Calculated properties

Within HSE06 on r2SCAN geometries, an O atom (bonded to 2 In and 1 Ga; 3.36 Å from the defect) at interstitial H (charge -1; as a hydroxyl; nearest metals Ga at 2.4 Å, Zn at 2.5 Å, Ga at 3.1 Å, Ga at 3.6 Å and Zn at 3.6 Å) in InGaZnO$_{4}$ (amorphous, low density, 5.24 g/cm³) (remark: such values missed their lab check; a learned potential made the glass; it may ionize in a larger cell; metals trap two of the electrons, and in HSE06 such forms are almost never as stable as charge +1; includes a lasting rearrangement of the glass) is found to have a ¹⁷O quadrupolar coupling constant C_Q of 3.98 MHz.
Within HSE06 on r2SCAN geometries, an O atom (bonded to 2 In and 1 Ga at 1.83 to 2.16 Å) in amorphous indium gallium zinc oxide with an atomic ratio of In:Ga:Zn = 1:1:2 (non-defective cell, melt-quench realization 6) (remark: such values missed their lab check; a learned potential made the glass) is found to have a ¹⁷O quadrupolar coupling constant C_Q of 6.13 MHz.
An O atom (bonded to 1 In, 1 Ga and 1 Zn; 3.11 Å from the defect) at an O vacancy (charge 0; the missing O was bonded to 2 In and 2 Ga; nearest metals Ga at 1.5 Å, Ga at 1.9 Å, In at 2.4 Å, In at 2.5 Å and Zn at 3.5 Å) in amorphous indium gallium zinc oxide with an atomic ratio of In:Ga:Zn = 4:2:3 was studied in r2SCAN (remark: such values missed their lab check; a learned potential made the glass; it may ionize in a larger cell), where its ¹⁷O quadrupolar coupling constant C_Q equals 4.00 MHz and its asymmetry parameter η of the electric field gradient tensor equals 0.52.
An O atom (bonded to 2 In and 1 Ga at 1.89 to 2.13 Å) in amorphous indium gallium zinc oxide with an atomic ratio of In:Ga:Zn = 4:1:1 (non-defective cell, melt-quench realization 1) was studied in HSE06 on r2SCAN geometries (remark: such values missed their lab check; a learned potential made the glass), where its ¹⁷O quadrupolar coupling constant C_Q equals 5.94 MHz.
An O atom (bonded to 3 In and 1 Zn at 2.04 to 2.34 Å) in amorphous indium zinc oxide with an atomic In:Zn ratio of 1:1 (non-defective cell, melt-quench realization 1) was studied in LAK on r2SCAN geometries (remark: such values missed their lab check; a learned potential made the glass), where its ¹⁷O quadrupolar coupling constant C_Q equals 3.61 MHz.
An O atom (bonded to 2 In, 1 Ga and 1 Zn; 3.09 Å from the defect) at interstitial H (charge +1; as a hydroxyl; nearest metals In at 2.3 Å, In at 2.6 Å, In at 2.7 Å, In at 2.7 Å and Ga at 3.0 Å) in amorphous indium gallium zinc oxide with an atomic ratio of In:Ga:Zn = 2:2:1 was studied in LAK on r2SCAN geometries (remark: such values missed their lab check; a learned potential made the glass; includes a lasting rearrangement of the glass), where its ¹⁷O quadrupolar coupling constant C_Q equals 1.41 MHz.
An O atom (bonded to 2 In and 1 Ga; 2.83 Å from the defect) at an O vacancy holding one H (charge -1; as H on metal; the missing O was bonded to 1 In, 2 Ga and 1 Zn; nearest metals Zn at 1.5 Å, Ga at 1.8 Å, Ga at 2.1 Å, Zn at 2.6 Å and In at 3.6 Å) in amorphous indium gallium zinc oxide with an atomic ratio of In:Ga:Zn = 2:3:1 was studied in LAK on r2SCAN geometries (remark: such values missed their lab check; a learned potential made the glass; metals trap two of the electrons, and in HSE06 such forms are almost never as stable as charge +1), where its ¹⁷O quadrupolar coupling constant C_Q equals 5.31 MHz.
An O atom (bonded to 3 Ga; 2.65 Å from the defect) at an O vacancy holding two H (charge +2; as one H on metal and a hydroxyl; the missing O was bonded to 3 Ga; nearest metals Ga at 1.8 Å, Ga at 1.8 Å, Ga at 2.6 Å, Ga at 3.1 Å and Ga at 3.5 Å) in amorphous Ga2O3 was studied in LAK on r2SCAN geometries (remark: such values missed their lab check; a learned potential made the glass), where its ¹⁷O quadrupolar coupling constant C_Q equals 5.39 MHz.